We ran RPBE on r2SCAN geometries on Sc on Rh's site in RhSi (space group Pnma) (rich limits set by the pure elements or spontaneous vacancies, ignoring other compounds) (remark: not checked against measurements) and found that its solution energy (Rh-rich, Sc from bulk Sc) is 1.19 eV and its solution energy (Si-rich, Sc from bulk Sc) is -0.39 eV.

When the recoil ejection of SiHF2 from the surface of (110)-oriented Si slab with one Si-H bond per top atom, to which 1.6 HF per nm² is then added (1.25 nm² cell, 0 K, initial velocity along the outward normal given to the whole SiHF2 unit, which is anchored by 1 Si-Si bond and whose Si sits 0.91 Å below the top atom) is calculated with r²SCAN, the length of its Si-Si bond to the surface (before the kick) is 2.35 Å, the Si-H bond length within the group (before the kick) is 1.47 Å, the mean Si-F bond length within the group (before the kick) is 1.60 Å and the total Bader charge of the group (before the kick) is -0.22 e.

When vacancy-mediated migration of Li in TaN (space group P-62m) (substitutional on the Ta site, paired with a Ta vacancy, chemical potentials limited by the elemental phases or spontaneous vacancy formation, competing compounds neglected) is calculated with optB86b-vdW on r2SCAN geometries (remark: the same calculation in r2SCAN missed its lab check; may not be converged with the cell's size; a structure wasn't relaxed in its final electronic state; diffusion in real samples may be far faster), the activation energy of diffusion with equilibrium vacancies (Ta-rich) is 7.39 eV and the activation energy of diffusion with equilibrium vacancies (N-rich) is 4.71 eV.

When H_O in a-SnZnO (Sn:Zn = 1:1) (charge: 0, H–Sn bonds: 1.78 Å and 2.11 Å, nearest O to H: 2.51 Å) is calculated with r²SCAN (remark: a learned potential made the glass), the Bader charge of H is -0.38 e.